Simulation summary

clean monoclinic HfO₂(001) surface, surface Hf atom (bonded to 5 O, and to N of the adsorbate; 0.8 Å below the adsorbate-free surface's top heavy atom) beside intact adsorbed N2H4, coverage 0.95 per nm²; r2SCAN ΔSCF on r2SCAN+rVV10 geometries (remark: its lab check passed, but had no case like this; the surface is metastable, as it has a lower form; its calibration, in a metal, may not carry over; less sure for a transition metal in a compound); core-level Hf 4f7/2 binding energy (from the vacuum level of the adsorbate-free surface, calibrated to one measured line): 22.26 eV